compound	symmetry	case	method	volume [Å³/atom]
ordered Ba$_{0.5}$Ca$_{0.5}$AuAg	P$\bar{3}$m1	pressurized to 4 GPa	MS-B86bl	24
Rb$_{2}$TlPO$_{4}$	Imm2	-	PBEsol	19
Na$_{2}$LaAgI$_{6}$	P$\bar{3}$m1	-	r2SCAN	58
ordered In$_{0.5}$Al$_{0.5}$As$_{0.25}$Sb$_{0.75}$	R3m	-	MACE-MPA-0 (machine-learned potential)	31
Sc$_{3}$Os$_{3}$Ge$_{2}$Si	P$\bar{6}$2m	-	LDA	15
Sc$_{2}$MnRu$_{3}$Si$_{4}$	C222	-	r2SCAN	16
Na2LiInBrCl5	P1	-	PBEsol	26
FeIn	Pm$\bar{3}$m	-	HSE06	18